wurtzite GaN (P63mc), Ge on Ga's site next to a vacancy of Ga, in its lowest form at each charge
functional: r2SCAN
remark: not checked against measurements
lowest principal elastic dipole moment at charge -1 and EF = Ev (positive sign: defect expands the lattice): -0.9 eV
elastic dipole tensor, middle principal component, q = -1, EF at VBM, positive if the defect expands the lattice: 1.8 eV
maximum eigenvalue of the elastic dipole tensor Pij for q = -1 and EF = E_VBM (positive = expansive): 1.8 eV

diamond cubic Si (Fd-3m), S on Si's site next to interstitial F, in its lowest form at each charge
functional: DD-r²SCAN
lowest principal elastic dipole moment at charge +1 and EF = Ev (positive sign: defect expands the lattice): 0.0 eV
elastic dipole tensor, middle principal component, q = +1, EF at VBM, positive if the defect expands the lattice: 0.3 eV
maximum eigenvalue of the elastic dipole tensor Pij for q = +1 and EF = E_VBM (positive = expansive): 20.8 eV

diamond (C), Tiᵢ, in the lowest form on its migration path
functional: PBEsol
remark: the same calculation in r2SCAN missed its lab check
lowest principal value of the force dipole tensor at defect charge q = 0 (positive when it dilates the crystal): 21.8 eV
P2 (q = 0), elastic dipole tensor eigenvalue with P1 ≤ P2 ≤ P3 (positive for expansion): 21.8 eV
largest principal value of the elastic dipole tensor in charge state 0 (positive for lattice expansion): 126.5 eV

beta-Si₃N₄, Au_Si, in its lowest form at each charge
functional: DD-r²SCAN
remark: the spin is unsure; not checked against measurements
lowest principal elastic dipole moment at charge -1 and EF = Ev (positive sign: defect expands the lattice): 6.8 eV
elastic dipole tensor, middle principal component, q = -1, EF at VBM, positive if the defect expands the lattice: 19.3 eV
maximum eigenvalue of the elastic dipole tensor Pij for q = -1 and EF = E_VBM (positive = expansive): 27.3 eV

α-Al2O3 (R-3c), interstitial Li, in the lowest form on its migration path
functional: PBEsol
remark: a rival form or path lies close; not checked against measurements
lowest principal elastic dipole moment at charge +1 and EF = Ev (positive sign: defect expands the lattice): -0.6 eV
elastic dipole tensor, middle principal component, q = +1, EF at VBM, positive if the defect expands the lattice: -0.6 eV
maximum eigenvalue of the elastic dipole tensor Pij for q = +1 and EF = E_VBM (positive = expansive): 18.4 eV

zincblende GaAs (F4̄3m), P_As-V_As pair, in the lowest form on its migration path
functional: r2SCAN
remark: this method missed its lab check
lowest principal elastic dipole moment at charge -1 and EF = Ev (positive sign: defect expands the lattice): -18.6 eV
elastic dipole tensor, middle principal component, q = -1, EF at VBM, positive if the defect expands the lattice: -18.4 eV
maximum eigenvalue of the elastic dipole tensor Pij for q = -1 and EF = E_VBM (positive = expansive): -4.2 eV

alpha-quartz SiO2 (P3221), interstitial F, in its lowest form at each charge
functional: DD-r²SCAN
remark: the supercell may bias an open shell's anisotropy; not checked against measurements
lowest principal value of the force dipole tensor at defect charge q = 0 (positive when it dilates the crystal): 2.8 eV
P2 (q = 0), elastic dipole tensor eigenvalue with P1 ≤ P2 ≤ P3 (positive for expansion): 6.1 eV
largest principal value of the elastic dipole tensor in charge state 0 (positive for lattice expansion): 10.1 eV

c-BN, Cᵢ, in the lowest form on its migration path
functional: r2SCAN
remark: a rival form or path lies close; not checked against measurements
lowest principal value of the force dipole tensor at defect charge q = 0 (positive when it dilates the crystal): 12.3 eV
P2 (q = 0), elastic dipole tensor eigenvalue with P1 ≤ P2 ≤ P3 (positive for expansion): 28.1 eV
largest principal value of the elastic dipole tensor in charge state 0 (positive for lattice expansion): 44.8 eV

ZnGaInO₄ (P2/m), Cr_Ga, with its cations ordered, in its lowest form at each charge
functional: HSE06
remark: the supercell may bias an open shell's anisotropy; not checked against measurements
lowest principal elastic dipole moment at charge +2 and EF = Ev (positive sign: defect expands the lattice): -1.6 eV
elastic dipole tensor, middle principal component, q = +2, EF at VBM, positive if the defect expands the lattice: 3.3 eV
maximum eigenvalue of the elastic dipole tensor Pij for q = +2 and EF = E_VBM (positive = expansive): 9.0 eV

monoclinic HfO₂ (P2₁/c), Mg_Hf-N_O pair, in its lowest form at each charge
functional: DD-r²SCAN
remark: not checked against measurements
lowest principal elastic dipole moment at charge +1 and EF = Ev (positive sign: defect expands the lattice): -3.4 eV
elastic dipole tensor, middle principal component, q = +1, EF at VBM, positive if the defect expands the lattice: 4.7 eV
maximum eigenvalue of the elastic dipole tensor Pij for q = +1 and EF = E_VBM (positive = expansive): 9.7 eV

Si₂N₂O (Cmc2₁), B_Si, in its lowest form at each charge
functional: r2SCAN
remark: not checked against measurements
lowest principal elastic dipole moment at charge -1 and EF = Ev (positive sign: defect expands the lattice): -5.9 eV
elastic dipole tensor, middle principal component, q = -1, EF at VBM, positive if the defect expands the lattice: -5.0 eV
maximum eigenvalue of the elastic dipole tensor Pij for q = -1 and EF = E_VBM (positive = expansive): -4.5 eV

4H-SiC (P63mc), Ge on Si's site, in its lowest form at each charge
functional: HSE06
remark: not checked against measurements
lowest principal value of the force dipole tensor at defect charge q = 0 (positive when it dilates the crystal): 4.2 eV
P2 (q = 0), elastic dipole tensor eigenvalue with P1 ≤ P2 ≤ P3 (positive for expansion): 4.3 eV
largest principal value of the elastic dipole tensor in charge state 0 (positive for lattice expansion): 4.3 eV

ZrHfO₄ (Pc), Ta_Hf, an ordered alloy, in its lowest form at each charge
functional: HSE06
remark: the supercell may bias an open shell's anisotropy; not checked against measurements
lowest principal elastic dipole moment at charge -1 and EF = Ev (positive sign: defect expands the lattice): -1.8 eV
elastic dipole tensor, middle principal component, q = -1, EF at VBM, positive if the defect expands the lattice: 2.3 eV
maximum eigenvalue of the elastic dipole tensor Pij for q = -1 and EF = E_VBM (positive = expansive): 4.1 eV

khatyrkite (Al₂Cu), vanadium at the Al position
functional: RPBE
remark: not checked against measurements
algebraically smallest eigenvalue of Pij, the elastic dipole tensor (positive if the crystal expands): -2.7 eV
P2, elastic dipole tensor eigenvalue with P1 ≤ P2 ≤ P3 (positive for expansion): -1.1 eV
highest principal component of the elastic dipole tensor, P_max (positive for expansion of the host): -0.7 eV

anatase TiO₂, V_Ti, in its lowest form at each charge
functional: DD-r²SCAN
remark: not checked against measurements
lowest principal elastic dipole moment at charge -4 and EF = Ev (positive sign: defect expands the lattice): -3.3 eV
elastic dipole tensor, middle principal component, q = -4, EF at VBM, positive if the defect expands the lattice: 17.1 eV
maximum eigenvalue of the elastic dipole tensor Pij for q = -4 and EF = E_VBM (positive = expansive): 17.1 eV

MnP-type NiSi, Co_Ni
functional: r2SCAN
remark: not checked against measurements
algebraically smallest eigenvalue of Pij, the elastic dipole tensor (positive if the crystal expands): -1.8 eV
P2, elastic dipole tensor eigenvalue with P1 ≤ P2 ≤ P3 (positive for expansion): -1.8 eV
highest principal component of the elastic dipole tensor, P_max (positive for expansion of the host): 0.1 eV

cubic Sc2O3 (Ia-3), F on O's site next to interstitial H, in its lowest form at each charge
functional: r2SCAN
remark: the pair may not be bound; not checked against measurements
lowest principal elastic dipole moment at charge +2 and EF = Ev (positive sign: defect expands the lattice): 3.1 eV
elastic dipole tensor, middle principal component, q = +2, EF at VBM, positive if the defect expands the lattice: 5.0 eV
maximum eigenvalue of the elastic dipole tensor Pij for q = +2 and EF = E_VBM (positive = expansive): 7.3 eV

theta-TaN, V_N
functional: r2SCAN
remark: not checked against measurements
algebraically smallest eigenvalue of Pij, the elastic dipole tensor (positive if the crystal expands): -1.9 eV
P2, elastic dipole tensor eigenvalue with P1 ≤ P2 ≤ P3 (positive for expansion): -1.9 eV
highest principal component of the elastic dipole tensor, P_max (positive for expansion of the host): 3.0 eV

C54 TiSi₂, Mn_Ti-V_Ti pair, in the lowest form on its migration path
functional: RPBE
remark: a rival form or path lies close; not checked against measurements
algebraically smallest eigenvalue of Pij, the elastic dipole tensor (positive if the crystal expands): -13.7 eV
P2, elastic dipole tensor eigenvalue with P1 ≤ P2 ≤ P3 (positive for expansion): -11.5 eV
highest principal component of the elastic dipole tensor, P_max (positive for expansion of the host): -7.9 eV

β-Ga₂O₃, Nᵢ, in its lowest form at each charge
functional: r2SCAN
remark: the supercell may bias an open shell's anisotropy; not checked against measurements
lowest principal elastic dipole moment at charge +1 and EF = Ev (positive sign: defect expands the lattice): 8.6 eV
elastic dipole tensor, middle principal component, q = +1, EF at VBM, positive if the defect expands the lattice: 10.2 eV
maximum eigenvalue of the elastic dipole tensor Pij for q = +1 and EF = E_VBM (positive = expansive): 20.7 eV

fluorite-type CoSi2 (Fm-3m), Ru on Co's site next to a vacancy of Co, in the lowest form on its migration path
functional: RPBE
remark: a rival form or path lies close; not checked against measurements
algebraically smallest eigenvalue of Pij, the elastic dipole tensor (positive if the crystal expands): -2.1 eV
P2, elastic dipole tensor eigenvalue with P1 ≤ P2 ≤ P3 (positive for expansion): 1.1 eV
highest principal component of the elastic dipole tensor, P_max (positive for expansion of the host): 3.3 eV

rutile SnO2 (P42/mnm), Ag on Sn's site, in its lowest form at each charge
functional: DD-r²SCAN
remark: the supercell may bias an open shell's anisotropy; not checked against measurements
lowest principal elastic dipole moment at charge -1 and EF = Ev (positive sign: defect expands the lattice): 3.8 eV
elastic dipole tensor, middle principal component, q = -1, EF at VBM, positive if the defect expands the lattice: 5.7 eV
maximum eigenvalue of the elastic dipole tensor Pij for q = -1 and EF = E_VBM (positive = expansive): 5.8 eV

hcp Ru (P6₃/mmc), Sc_Ru
functional: RPBE
remark: the same calculation in PBEsol missed its lab check
algebraically smallest eigenvalue of Pij, the elastic dipole tensor (positive if the crystal expands): 8.3 eV
P2, elastic dipole tensor eigenvalue with P1 ≤ P2 ≤ P3 (positive for expansion): 8.3 eV
highest principal component of the elastic dipole tensor, P_max (positive for expansion of the host): 12.9 eV

HfSiO₄ (I4₁/amd), Y_Hf, in its lowest form at each charge
functional: DD-r²SCAN
remark: the supercell may bias an open shell's anisotropy; not checked against measurements
lowest principal value of the force dipole tensor at defect charge q = 0 (positive when it dilates the crystal): 13.4 eV
P2 (q = 0), elastic dipole tensor eigenvalue with P1 ≤ P2 ≤ P3 (positive for expansion): 15.4 eV
largest principal value of the elastic dipole tensor in charge state 0 (positive for lattice expansion): 18.9 eV